Calculations on YScAl6 (space group P-6m2, hexagonal) with DFT-r2SCAN yield a mean atoms-in-molecules (AIM) basin volume for Y of 15.9 Å3, a mean atoms-in-molecules (AIM) basin volume for Sc of 12.4 Å3 and a mean atoms-in-molecules (AIM) basin volume for Al of 19.9 Å3. With DFT-r2SCAN, we obtain for Hf3Fe2 (space group P4/mmm, tetragonal) a mean atoms-in-molecules (AIM) basin volume for Hf of 16.4 Å3 and a mean atoms-in-molecules (AIM) basin volume for Fe of 17.4 Å3. With DFT-r2SCAN, we obtain for ZrCuAl2 (space group R-3m) a mean atoms-in-molecules (AIM) basin volume for Zr of 16.6 Å3, a mean atoms-in-molecules (AIM) basin volume for Cu of 20.5 Å3 and a mean atoms-in-molecules (AIM) basin volume for Al of 13.5 Å3. With DFT-r2SCAN, we obtain for Ag3Sb (space group Pmmn, orthorhombic) a mean atoms-in-molecules (AIM) basin volume for Ag of 18.0 Å3 and a mean atoms-in-molecules (AIM) basin volume for Sb of 23.8 Å3. With r2SCAN+rVV10, we obtain for Na3InBi2 (space group P2_1/c, monoclinic) a mean atoms-in-molecules (AIM) basin volume for Na of 11.1 Å3, a mean atoms-in-molecules (AIM) basin volume for In of 30.2 Å3 and a mean atoms-in-molecules (AIM) basin volume for Bi of 57.2 Å3. Calculations on Pd6BiSb2 (space group P-62m, hexagonal) with DFT-r2SCAN yield a mean atoms-in-molecules (AIM) basin volume for Pd of 17.4 Å3, a mean atoms-in-molecules (AIM) basin volume for Bi of 19.7 Å3 and a mean atoms-in-molecules (AIM) basin volume for Sb of 18.4 Å3. With DFT-r2SCAN, we obtain for Y9In3N2 (space group P-3m1) a mean atoms-in-molecules (AIM) basin volume for Y of 19.0 Å3, a mean atoms-in-molecules (AIM) basin volume for In of 44.4 Å3 and a mean atoms-in-molecules (AIM) basin volume for N of 15.8 Å3. Calculations on La2AgAlSe5 (space group Cmc2_1, orthorhombic) with r2SCAN+rVV10 yield a mean atoms-in-molecules (AIM) basin volume for Ag of 19.3 Å3, a mean atoms-in-molecules (AIM) basin volume for La of 21.6 Å3, a mean atoms-in-molecules (AIM) basin volume for Al of 6.3 Å3 and a mean atoms-in-molecules (AIM) basin volume for Se of 30.6 Å3. With DFT-r2SCAN, we obtain for Y3Ir2Cu2Si4 (space group Immm) a mean atoms-in-molecules (AIM) basin volume for Y of 15.2 Å3, a mean atoms-in-molecules (AIM) basin volume for Ir of 21.4 Å3, a mean atoms-in-molecules (AIM) basin volume for Cu of 18.6 Å3 and a mean atoms-in-molecules (AIM) basin volume for Si of 17.0 Å3. With r2SCAN+rVV10, we obtain for C19H30I2N5Rh (space group P1, triclinic) a mean atoms-in-molecules (AIM) basin volume for N of 12.1 Å3, a mean atoms-in-molecules (AIM) basin volume for H of 6.7 Å3, a mean atoms-in-molecules (AIM) basin volume for Rh of 14.4 Å3, a mean atoms-in-molecules (AIM) basin volume for C of 9.2 Å3 and a mean atoms-in-molecules (AIM) basin volume for I of 50.7 Å3. Calculations on Rb3Ce2PaSe6 (space group C2/m, monoclinic) with r2SCAN+rVV10 yield a mean atoms-in-molecules (AIM) basin volume for Rb of 28.8 Å3, a mean atoms-in-molecules (AIM) basin volume for Ce of 22.2 Å3, a mean atoms-in-molecules (AIM) basin volume for Pa of 22.8 Å3 and a mean atoms-in-molecules (AIM) basin volume for Se of 39.4 Å3. With DFT-r2SCAN, we obtain for FeNi5Zn2 (space group I4/mmm, tetragonal) a mean atoms-in-molecules (AIM) basin volume for Fe of 10.2 Å3, a mean atoms-in-molecules (AIM) basin volume for Ni of 11.5 Å3 and a mean atoms-in-molecules (AIM) basin volume for Zn of 11.2 Å3. With DFT-r2SCAN, we obtain for Ca3Pd2Ge7 (space group Cmmm, orthorhombic) a mean atoms-in-molecules (AIM) basin volume for Ca of 13.8 Å3, a mean atoms-in-molecules (AIM) basin volume for Pd of 22.1 Å3 and a mean atoms-in-molecules (AIM) basin volume for Ge of 22.6 Å3. With r2SCAN+rVV10, we obtain for Tl2AgCaBr5 (space group Cmc21) a mean atoms-in-molecules (AIM) basin volume for Tl of 30.8 Å3, a mean atoms-in-molecules (AIM) basin volume for Ag of 22.7 Å3, a mean atoms-in-molecules (AIM) basin volume for Ca of 13.9 Å3 and a mean atoms-in-molecules (AIM) basin volume for Br of 35.7 Å3. With DFT-r2SCAN, we obtain for Ca2Cu3AgP4 (space group P-4m2, tetragonal) a mean atoms-in-molecules (AIM) basin volume for Ca of 13.2 Å3, a mean atoms-in-molecules (AIM) basin volume for Cu of 13.2 Å3, a mean atoms-in-molecules (AIM) basin volume for Ag of 17.8 Å3 and a mean atoms-in-molecules (AIM) basin volume for P of 20.6 Å3. With DFT-r2SCAN, we obtain for Ca6Tc2N6H (space group R-3) a mean atoms-in-molecules (AIM) basin volume for Ca of 12.7 Å3, a mean atoms-in-molecules (AIM) basin volume for Tc of 14.9 Å3, a mean atoms-in-molecules (AIM) basin volume for N of 16.8 Å3 and a mean atoms-in-molecules (AIM) basin volume for H of 14.6 Å3. With DFT-r2SCAN, we obtain for Ta4In (space group C2/m, monoclinic) a mean atoms-in-molecules (AIM) basin volume for Ta of 18.3 Å3 and a mean atoms-in-molecules (AIM) basin volume for In of 20.2 Å3. Calculations on FeZrCl6 (space group C2/c, monoclinic) with r2SCAN+U+rVV10 yield a mean atoms-in-molecules (AIM) basin volume for Fe of 10.8 Å3, a mean atoms-in-molecules (AIM) basin volume for Zr of 11.6 Å3 and a mean atoms-in-molecules (AIM) basin volume for Cl of 29.5 Å3. With r2SCAN+rVV10, we obtain for C10H6Br2O2S3 (space group P-1, triclinic) a mean atoms-in-molecules (AIM) basin volume for C of 10.1 Å3, a mean atoms-in-molecules (AIM) basin volume for H of 6.0 Å3, a mean atoms-in-molecules (AIM) basin volume for O of 18.3 Å3, a mean atoms-in-molecules (AIM) basin volume for S of 18.7 Å3 and a mean atoms-in-molecules (AIM) basin volume for Br of 35.2 Å3. With DFT-r2SCAN, we obtain for EuAuAl (space group Pnma, orthorhombic) a mean atoms-in-molecules (AIM) basin volume for Eu of 20.1 Å3, a mean atoms-in-molecules (AIM) basin volume for Au of 33.7 Å3 and a mean atoms-in-molecules (AIM) basin volume for Al of 13.3 Å3. Calculations on RaICl (space group Pnma, orthorhombic) with r2SCAN+rVV10 yield a mean atoms-in-molecules (AIM) basin volume for Ra of 30.8 Å3, a mean atoms-in-molecules (AIM) basin volume for I of 48.3 Å3 and a mean atoms-in-molecules (AIM) basin volume for Cl of 31.0 Å3. Calculations on MgCu2Ge (space group Cmcm, orthorhombic) with DFT-r2SCAN yield a mean atoms-in-molecules (AIM) basin volume for Mg of 6.1 Å3, a mean atoms-in-molecules (AIM) basin volume for Cu of 16.8 Å3 and a mean atoms-in-molecules (AIM) basin volume for Ge of 20.3 Å3. Calculations on La12Cu5Ga (space group Immm, orthorhombic) with DFT-r2SCAN yield a mean atoms-in-molecules (AIM) basin volume for La of 30.1 Å3, a mean atoms-in-molecules (AIM) basin volume for Cu of 25.7 Å3 and a mean atoms-in-molecules (AIM) basin volume for Ga of 37.9 Å3. With r2SCAN+rVV10, we obtain for La3SeS2 (space group Immm, orthorhombic) a mean atoms-in-molecules (AIM) basin volume for La of 22.9 Å3, a mean atoms-in-molecules (AIM) basin volume for Se of 31.6 Å3 and a mean atoms-in-molecules (AIM) basin volume for S of 28.4 Å3.